A (11-20) slab of Sc2InS (around 9 Å in thickness, indices relative to the ordered structure's axes) was studied in PBEsol, where its DOS within ~0.2 eV of EF equals 0.776 states/eV per atom.
Within mBEEF, a Pd4Ge(1 0 0) slab in Cmmm (4.0 Å thick) is found to have an E_vac − EF of 4.86 eV.
Within r2SCAN, an Y2ZnIn(1 1 0) slab in Fm-3m (10.3 Å thick) is found to have a surface energy σ of 1.08 J m-2.
Within HSE06+D3, a freestanding sheet of AgInP2Se6 in P-31c (1L nanosheet) is found to have a computed energy band gap of 1.94 eV.
a Co4Ni(1 1 0) slab in I4/m (7.7 Å thick) was studied in PET-OMat-S (machine-learned potential), where its surface energy σ equals 2.71 J m-2.
Within HSE06, the (101) surface of Hf4IrAs in P4/mcc (8.4 Å film) is found to have a DOS within ~0.2 eV of EF of 0.609 states/eV per atom.
Within r2SCAN+D3(BJ)-ATM, Hf2TiTe6 in R-3 is found to have a DOS within ~0.4 eV of EF of 0.342 states/eV per atom.
Within HSE06, the neutral Cs vacancy in Cs2LiCoC6N6 in Fm-3m (relative to the pure elements, supercell of 32 atoms) (remark: doubtful: it includes the strain energy of another functional's geometry) is found to have a formation energy E_f of 6.25 eV.